Calculated properties

* monolayer of MoS2, then modified (S replaced by Cl: 8.6 per nm²), recoil ejection of MoCl from the surface, kick along the outward normal to the group MoCl as a whole with ligands that it shared with its neighbours, which has 3 Mo-S, 2 Mo-Cl and 2 Cl-Mo bonds to the surface and whose Mo lies 1.97 Å below the highest atom, 1.40 nm² cell at 0 K: r²SCAN ⟨d(Mo-S)⟩ to the surface before the kick 2.41 Å, ⟨d(Mo-Cl)⟩ to the surface before the kick 2.52 Å, ⟨d(Cl-Mo)⟩ to the surface before the kick 2.47 Å, Mo-Cl bond length within the group before the kick 2.47 Å, Σq_Bader of the group before the kick 0.64 e, pre-kick Bader charge of the kicked Mo 1.12 e